First-principles data

alpha-Al2O3 (space group R-3c), Ca on Al's site next to Hf on Al's site, charge +2, spin 1, about C1 symmetry, nucleus: Ca with 6 O at 2.06 to 2.38 Å, part of the defect, 4.13 Å from the atom with the most spin by PBEsol on HSE06 geometries → quadrupole coupling constant e²qQ/h of ⁴³Ca 4.21 MHz, Voronoi spin population of the atom 0.032 electrons
β-gallium oxide (space group C2/m), vacancy-Ca pair (V_Ga–Ca_Ga), charge -1, spin 1/2, on the Ga site with 4 O at a mean 1.84 Å and the Ga site with 6 O at a mean 2.00 Å, about C1 symmetry, nucleus: Ca with 7 O at 2.16 to 2.83 Å, part of the defect, 2.37 Å from the atom with the most spin by PBEsol on HSE06 geometries → quadrupole coupling constant e²qQ/h of ⁴³Ca -4.61 MHz, Voronoi spin population of the atom 0.002 electrons
wurtzite AlN (space group P63mc), Ca on Al's site next to Ti on Al's site, charge +1, spin 1/2, about C1 symmetry, nucleus: Ca with 5 N at 2.16 to 2.84 Å, part of the defect, 2.21 Å from the atom with the most spin by PBEsol on HSE06 geometries → quadrupole coupling constant e²qQ/h of ⁴³Ca 3.09 MHz, Voronoi spin population of the atom 0.047 electrons